Calculated properties

Crystal  System  Method  Remark  Result
amorphous In-Ga-Zn oxide (In:Ga:Zn = 2:1:1)  In atom (bonded to 6 O; 3.60 Å from the defect) at interstitial H (charge -1; as H on metal; nearest metals Ga at 1.6 Å, Zn at 2.4 Å, In at 2.7 Å, In at 3.3 Å and In at 3.3 Å)  LAK on r2SCAN geometries  such values missed their lab check, which had only other elements; a learned potential made the glass; usually not the lowest form at this charge  C_Q (e²qQ/h) of ¹¹⁵In -167 MHz
amorphous multicomponent oxide with In, Ga and Zn cations in a mole ratio of 3:1:1  In atom (bonded to 5 O; 3.96 Å from the defect) at an O vacancy holding one H (charge +1; as H on metal; the missing O was bonded to 2 In and 1 Ga; nearest metals Ga at 1.6 Å, In at 2.2 Å, In at 2.6 Å, In at 3.2 Å and In at 3.6 Å)  r2SCAN  such values missed their lab check, which had only other elements; a learned potential made the glass  C_Q (e²qQ/h) of ¹¹⁵In 307 MHz; EFG asymmetry parameter η 0.33
amorphous InGaZnO4 of low density (5.24 g/cm³)  In atom (bonded to 4 O and 1 H; to 5 O without the defect; 1.78 Å from the defect) at an O vacancy holding one H (charge -1; as H on metal; the missing O was bonded to 1 Ga and 2 Zn; nearest metals Zn at 1.3 Å, Zn at 1.6 Å, Ga at 1.7 Å, In at 3.1 Å and Zn at 3.5 Å)  HSE06 on r2SCAN geometries  such values missed their lab check, which had only other elements; a learned potential made the glass; metals trap two of the electrons, and in HSE06 such forms are almost never as stable as charge +1; the sign means little, as η is near 1  C_Q (e²qQ/h) of ¹¹⁵In 216 MHz
amorphous multicomponent oxide with In, Ga and Zn cations in a mole ratio of 5:1:3  In atom (neighbours O at 2.11, 2.14, 2.15, 2.17 and 2.18 Å; nearest metal Ga at 3.17 Å; 2.36 Å from the defect) at an O vacancy (charge +2; the missing O was bonded to 4 In; nearest metals In at 2.1 Å, In at 2.4 Å, In at 2.5 Å, In at 2.6 Å and Zn at 3.7 Å)  LAK on r2SCAN geometries  such values missed their lab check, which had only other elements; a learned potential made the glass  C_Q (e²qQ/h) of ¹¹⁵In -123 MHz; EFG asymmetry parameter η 0.59
amorphous In-Ga-Zn oxide (In:Ga:Zn = 10:1:1)  In atom (bonded to 6 O at 2.17 to 2.25 Å), defect-free, quenched sample 4  LAK on r2SCAN geometries  such values missed their lab check, which had only other elements; a learned potential made the glass  C_Q (e²qQ/h) of ¹¹⁵In 152 MHz
amorphous In-Ga oxide (In:Ga = 3:1)  In atom (bonded to 6 O at 2.06 to 2.60 Å), defect-free, quenched sample 4  LAK on r2SCAN geometries  such values missed their lab check, which had only other elements; a learned potential made the glass  C_Q (e²qQ/h) of ¹¹⁵In 237 MHz
amorphous In-Ga oxide (In:Ga = 1:1)  In atom (bonded to 5 O; 3.96 Å from the defect) at interstitial H (charge -1; as a hydroxyl; nearest metals In at 2.4 Å, Ga at 2.5 Å, In at 2.5 Å, In at 2.7 Å and Ga at 3.0 Å)  LAK on r2SCAN geometries  such values missed their lab check, which had only other elements; a learned potential made the glass; metals trap two of the electrons, and in HSE06 such forms are almost never as stable as charge +1; includes a lasting rearrangement of the glass  C_Q (e²qQ/h) of ¹¹⁵In -350 MHz
amorphous multicomponent oxide with In, Ga and Zn cations in a mole ratio of 4:2:3  In atom (bonded to 6 O at 2.09 to 2.26 Å), no defects, quench #1  HSE06 on r2SCAN geometries  such values missed their lab check, which had only other elements; a learned potential made the glass  C_Q (e²qQ/h) of ¹¹⁵In -70 MHz
amorphous ternary oxide containing indium and zinc in a mole ratio of 1 to 1  In atom (with a share of the trapped electrons; neighbours O at 2.09, 2.13, 2.22 and 2.39 Å; nearest metal Zn at 2.88 Å; 4.98 Å from the defect) at interstitial H (charge -1; as a hydroxyl; nearest metals Zn at 2.2 Å, Zn at 2.4 Å, In at 2.6 Å, In at 2.6 Å and In at 2.7 Å)  r2SCAN  such values missed their lab check, which had only other elements; a learned potential made the glass; metals trap two of the electrons, and in HSE06 such forms are almost never as stable as charge +1; includes a lasting rearrangement of the glass  C_Q (e²qQ/h) of ¹¹⁵In -255 MHz; EFG asymmetry parameter η 0.21
amorphous In2O3  In atom (bonded to 6 O; 3.56 Å from the defect) at interstitial H (charge -1; as H on metal; nearest metals In at 1.8 Å, In at 2.0 Å, In at 3.1 Å, In at 3.4 Å and In at 3.4 Å)  r2SCAN  such values missed their lab check, which had only other elements; a learned potential made the glass; usually not the lowest form at this charge; includes a lasting rearrangement of the glass; the sign means little, as η is near 1  C_Q (e²qQ/h) of ¹¹⁵In 134 MHz; EFG asymmetry parameter η 0.94
amorphous multicomponent oxide with In, Ga and Zn cations in a mole ratio of 4:1:1  In atom (bonded to 6 O and 1 H; to 6 O without the defect; 2.05 Å from the defect) at interstitial H (charge -1; as H on metal; nearest metals In at 1.7 Å, In at 2.1 Å, In at 3.1 Å, Ga at 3.2 Å and Ga at 3.4 Å)  r2SCAN  such values missed their lab check, which had only other elements; a learned potential made the glass; usually not the lowest form at this charge  C_Q (e²qQ/h) of ¹¹⁵In -195 MHz; EFG asymmetry parameter η 0.41
amorphous In-Ga-Zn oxide (In:Ga:Zn = 3:1:2)  In atom (bonded to 5 O; to 4 O without the defect; 3.71 Å from the defect) at an O vacancy holding one H (charge +1; as H on metal; the missing O was bonded to 3 In; nearest metals In at 2.0 Å, In at 2.3 Å, In at 2.5 Å, Zn at 3.6 Å and In at 3.7 Å)  LAK on r2SCAN geometries  such values missed their lab check, which had only other elements; a learned potential made the glass; the sign means little, as η is near 1  C_Q (e²qQ/h) of ¹¹⁵In 110 MHz
amorphous In-Ga-Zn oxide (In:Ga:Zn = 2:1:3)  In atom (neighbours O at 1.99, 2.03, 2.10 and 2.13 Å; nearest metal Zn at 3.16 Å; 2.36 Å from the defect) at an O vacancy (charge +2; the missing O was bonded to 1 In, 1 Ga and 2 Zn; nearest metals Zn at 2.1 Å, Zn at 2.2 Å, In at 2.4 Å, Ga at 2.5 Å and In at 3.0 Å)  LAK on r2SCAN geometries  such values missed their lab check, which had only other elements; a learned potential made the glass  C_Q (e²qQ/h) of ¹¹⁵In -377 MHz; EFG asymmetry parameter η 0.57
amorphous ternary oxide containing indium and gallium in a mole ratio of 2 to 1  In atom (bonded to 6 O; 3.64 Å from the defect) at an O vacancy (charge +2; the missing O was bonded to 2 In and 2 Ga; nearest metals Ga at 2.2 Å, In at 2.6 Å, In at 2.7 Å, Ga at 2.7 Å and Ga at 3.4 Å)  r2SCAN  such values missed their lab check, which had only other elements; a learned potential made the glass  C_Q (e²qQ/h) of ¹¹⁵In -210 MHz; EFG asymmetry parameter η 0.58
amorphous multicomponent oxide with In, Ga and Zn cations in a mole ratio of 1:2:1  In atom (bonded to 5 O at 2.06 to 2.25 Å), no defects, quench #3  HSE06 on r2SCAN geometries  such values missed their lab check, which had only other elements; a learned potential made the glass  C_Q (e²qQ/h) of ¹¹⁵In -318 MHz